According to HSE06, NaTaO2 (P63/mmc) has an average volume per atom of 10.8 Å3/atom.
According to r2SCAN, Li2CuTaTe4 (P-42m) has an average volume per atom of 32.5 Å3/atom.
At the HSE06 level, Ra(N3)F (P4/nmm) shows an average volume per atom of 18.2 Å3/atom.
At the B3LYP level, Hg3SnO2F6 (R-3m) shows an average volume per atom of 16.3 Å3/atom.
At the r2SCAN level, Ca2YCu2Si2S (R-3m) shows an average volume per atom of 20.3 Å3/atom.
At the r²SCAN+rVV10 level, CuGaSi2N4 (Pc) shows an average volume per atom of 10.1 Å3/atom.
At the r²SCAN+rVV10 level, B3AsSe2 (R3m) shows an average volume per atom of 15.5 Å3/atom.
At the r2SCAN level, WMo2Tc (Fm-3m) shows an average volume per atom of 15.4 Å3/atom.
At the r²SCAN+U+rVV10 level, CuBeF4 (Pnma) shows an average volume per atom of 10.9 Å3/atom.
At the r²SCAN+rVV10 level, ZnGaSnAs3 (Cm) shows an average volume per atom of 24.1 Å3/atom.
According to HSE06, ZnAl2GeN4 (I-42m) has an average volume per atom of 10.8 Å3/atom.
At the r2SCAN level, PaGe2 (Cmmm) shows an average volume per atom of 21.2 Å3/atom.